Simulation summary

cleavage of a bond to H in SiHN(C(CH3)(NCH3))(CH3)* forming SiN(C(CH3)(NCH3))(CH3)* and H* on cobalt (0001)
functional: rev-vdW-DF2
remark: this method missed its lab check
E_a from the adsorbed reactant: 0.32 eV

amorphous multicomponent oxide with In, Ga and Zn cations in a mole ratio of 3:1:1, In atom (bonded to 5 O; to 6 O without the defect; 2.63 Å from the defect) at an O vacancy (charge 0; the missing O was bonded to 3 In and 1 Ga; nearest metals In at 1.7 Å, Ga at 1.7 Å, In at 2.6 Å, In at 2.8 Å and In at 3.5 Å)
functional: r²SCAN
remark: not checked against measurements; a learned potential made the glass; with the core hole its sign may differ
In 1s binding energy shift in the initial-state approximation, relative to the In mean in the pristine film: 0.13 eV
initial-state ΔBE(In 1s) vs. the same atom without the defect: 0.25 eV

Pca2_1 Hf0.5Zr0.5O2 (101) slab in vacuum (8 cation layers), polar axis c, Hf and Zr in alternate planes, with 3 × (O replaced by NH) on each face per 37 Å² cell
functional: r2SCAN+rVV10
remark: not checked against measurements; it may have no barrier to the lower form; only metastable
mean bond length of N bound to 4 cations (inside the film): 2.15 Å
mean Bader charge of N bound to 4 cations (inside the film): -1.66 e

antipolar orthorhombic (Pbca) ZrO2 with Gd on 6.25% of the cation sites and compensating vacancies on 1.56% of the O sites, clamped to the polar phase's (111) plane at -1% biaxial strain, in its own lowest orientation, one quasi-random Zr30Gd2O63 cell
functional: r2SCAN+rVV10
V per cation: 33.77 Å^3
average in-plane stress (positive = tensile, negative = compressive): -3.3 GPa